Formula; System; Theory; Remark; E_seg of Ga from mid-film, negative = favorable [eV per Ga]
free-standing (101) slab of tetragonal (P42/nmc) ZrO₂ with 6 cation layers; Miller indices based on a 3.6 × 3.6 × 5.2 Å unit cell, unpassivated, 2 Ga_Zr + 1 V_O per 45 Å² cell, Ga in the first subsurface cation layer; LDA on r2SCAN+rVV10 geometries; "the same calculation in r2SCAN+rVV10 missed its lab check; the doped film is only metastable with the dopants in the middle"; -0.280